Computed values

clean Mo(110) surface, reaction MoOCl4 → MoOCl3* + Cl* at a full inhibitor layer of 3-hexyne (bound by hexyne → C6H9* + ½ H2; 3.3 per nm²), less one molecule per cell,, 1.54 nm² periodic slab model by r²SCAN+rVV10 (remark: not checked against measurements; other bonds change too) -> reaction energy before product desorption, relative to the separated reactants -6.16 eV
the reaction Ni(Cp)* → Ni* + (Cp)* on Al/Ni-terminated NiAl(110) by optB88-vdW//rev-vdW-DF2 (remark: this method puts whole depositions too far uphill) -> surface reaction energy ΔE, each adsorbate in its own cell 1.47 eV
bare Cu(111), reaction [C4H9S]* + HfI4 → I* + [C4H9S]HfI3 at a full inhibitor layer of butanethiol (bound by BuSH → C4H9S* + ½ H2; 6.1 per nm²), 1.48 nm² cell by rev-vdW-DF2//r²SCAN+rVV10 (remark: not checked against measurements; a surface atom is drawn up, over an unknown barrier) -> reaction energy before product desorption, relative to the separated reactants 1.12 eV, ΔEr for non-interacting reactants going to non-interacting products 1.77 eV
the reaction RhO(acac)* → Rh(acac)* + O* on Rh(211), acac: acetylacetonate by optB88-vdW//rev-vdW-DF2 (remark: this method puts whole depositions too far uphill) -> surface reaction energy ΔE, each adsorbate in its own cell -0.03 eV